Simulation summary

r²SCAN gives the 119Sn Mössbauer effect in AsHf6Sn2 in P-62m a δ(Sn) relative to CaSnO3 or SnO2 of 1.60 mm/s, a quadrupole splitting ΔEQ of Sn of -0.67 mm/s, an EFG Vzz (Sn) of 8.10 ×10²¹ V/m² and an EFG asymmetry parameter η at the Sn site of 0.00.
r²SCAN+rVV10 predicts that telluronevskite (Bi3Se2Te) in P-3m1 has a ΔEf of -0.32 eV/atom.
HSE06 gives CeO2PmTe in I4mm (remark: 4f levels left out) a calculated minimum vertical gap between the valence and conduction bands of 2.70 eV.
r²SCAN gives O8SnW2 in P2/c a splitting of the top two valence bands of 0.00 eV.
r²SCAN+U gives Ba2GdO6Pu in Fm-3m an average QTAIM atomic volume of Ba of 24.9 Å³, an average QTAIM atomic volume of Gd of 13.8 Å³, an average QTAIM atomic volume of Pu of 14.1 Å³ and an average QTAIM atomic volume of O of 15.1 Å³.
r²SCAN+rVV10 gives C26H24CoN2O12 in P-1 a μ_Co of 2.59 Bohr magnetons.
r²SCAN predicts that Au2Sr4Zn in R-3m has an average QTAIM atomic volume of Sr of 24.7 Å³, an average QTAIM atomic volume of Au of 51.8 Å³ and an average QTAIM atomic volume of Zn of 33.2 Å³.
r²SCAN predicts that AgSi4Ti4 in C2/m has a 450 nm reflectance of 43 %, a 550 nm reflectance of 49 %, a 633 nm reflectance of 51 % and a 650 nm reflectance of 51 %.
r²SCAN+rVV10 predicts that Ba4Si2Te5Se3 in P1 has a shear modulus μ of 14.5 GPa, an elastic modulus (E) of 37.4 GPa, a negative ratio of transverse to axial strain of 0.29, a calculated density of 5.13 g/cc, a K of 29.0 GPa and a universal anisotropy index A^U of 1.5.
r²SCAN+U predicts that Cu9O2(PO4)4(OH)2 in P-1 has a net spin moment of 0.00 μ_B/atom.
r²SCAN gives CoGaV6 in Pm-3 a real part of the relative permittivity at 633 nm of -10 and an ε″(633 nm) of 32.
r²SCAN predicts that NiRhY2 in Amm2 has a bandwidth of hyperbolic dispersion of 0.00 eV and an avg. Im ε_inter for λ from 800 to 2500 nm of 26.
r²SCAN gives InNb6Te8 in P-6 a bare intraband plasma frequency ħω_p of 1.99 eV, a minimum unscreened ħω_p over polarizations of 0.43 eV, a ħω of the lowest plasmon of 18.54 eV, an interband absorption edge of 0.53 eV, a solar absorptance of an opaque sample of 55 % and a visible light transmittance of a 10 nm film of 26 %.
r²SCAN predicts that AuCu4Sb3Sr2 in P-4m2 has a bandgap calculated with spin–orbit coupling (SOC) of 0.00 eV.
r²SCAN+rVV10 predicts that BaIn2Sb2 in R-3m has a real part of the relative permittivity at 633 nm of 16 and an ε″(633 nm) of 12.
r²SCAN predicts that B24Sr3Y in Pmmm has an EFG Vzz (Y) of 1.26 ×10²¹ V/m² and an EFG asymmetry parameter η at the Y site of 0.95.
r²SCAN+U+rVV10 gives F2TeV in P2/c a V spin moment magnitude (with SOC) of 2.24 Bohr magnetons.
r²SCAN gives PdAgZn14 in P4/mmm a CIELAB lightness of 92, an a* coordinate in CIELAB color space of -1, a b* of 6 and a chroma C* of 6.
r²SCAN+U predicts that MnO8P2Sr in P-3 has an EFG Vzz (Sr) of 3.75 ×10²¹ V/m², an EFG asymmetry parameter η at the Sr site of 0.00, a magnitude of CQ(Sr) of 27.7 MHz, a position of the highest-frequency peak in the strontium NQR spectrum of 4.61 MHz, an EFG Vzz (Mn) of -1.19 ×10²¹ V/m² and an EFG asymmetry parameter η at the Mn site of 0.00.
HSE06 gives F6IrKRb2 in Fm-3m a calculated minimum vertical gap between the valence and conduction bands of 4.79 eV, a bandgap calculated with spin–orbit coupling (SOC) of 4.28 eV and a calculated min. direct gap (incl. SOC) of 4.37 eV.
r²SCAN gives Pt2Ta in Cmcm a nearest-neighbour Ta–Pt distance of 2.72 angstrom.
r²SCAN predicts that Au3Ga2Pd4 in C2/m has a real part of the relative permittivity at 633 nm of -8.2 and an ε″(633 nm) of 13.
r²SCAN gives GaPd3 in P4/mbm (remark: metallic, and in good metals electrons carry most of the heat) a B/G of 3.06, a speed of sound (longitudinal) of 4.70 km s⁻¹, a sound velocity vT (shear mode) of 2.24 km s⁻¹, an average sound velocity of 2.52 km s⁻¹, a characteristic Debye temperature Θ of 306 K and a κ_min of 0.85 W/m-K.
r²SCAN gives Ta6W5Mn in Immm an average QTAIM atomic volume of Ta of 15.0 Å³, an average QTAIM atomic volume of W of 19.1 Å³ and an average QTAIM atomic volume of Mn of 14.1 Å³.
HSE06 gives SrHgPaCl6 in P-31c a calculated bandgap energy of 2.98 eV.
r²SCAN+rVV10 predicts that Ba2PaPmS6 in P2_1/c has an electron effective mass mn* (density of states) of 20 m_0, a NC (300 K) of 2.3e+21 per cm³, a ΔE to next CB of 0.00 eV, a mh* of 4.0 m_0, an effective hole mass for density of states calculations of 9.9 m_0 and a Nv at 300 K of 7.8e+20 per cm³.
r²SCAN predicts that B4Cr2VW3 in Amm2 has a real part of the relative permittivity at 633 nm of 0.38 and an ε″(633 nm) of 20.
r²SCAN gives Ba2GaSi3 in Fmmm a number of electrons in occupied 3p states per Si atom of 3.3 and an occupied Si 3p band center relative to the Fermi level of -3.53 eV.
r²SCAN gives GaHfIr in P-62m a Hf 5d contribution to N(EF) in states per eV per Hf atom of 0.29, an Ir 5d contribution to N(EF) in states per eV per Ir atom of 0.33, a Ga 4s contribution to N(EF) in states per eV per Ga atom of 0.012 and a Ga 4p contribution to N(EF) in states per eV per Ga atom of 0.22.
r²SCAN+rVV10 shifted to the HSE06 gap predicts that K3Pu2S6Sc in C2/m has a n∞ of 2.20, an electronic part of the relative permittivity (εel) of 4.84, a refractive index at 589 nm of 2.33, a Δn (long-wavelength limit) of 0.224, a refractive-index anisotropy at 589 nm of 0.329 and a photon energy hν at the 1 per micron onset of direct absorption of 2.52 eV.
r²SCAN gives Ga5Ni2Ti in I4/mmm a ρ × λ (worst axis) of 37.3 ×10⁻¹⁶ Ω m².
r²SCAN predicts that Au4BaCa2 in Immm has an average Bader charge of Ba of 1.35 e, an average Bader charge of Ca of 1.42 e and an average Bader charge of Au of -1.05 e.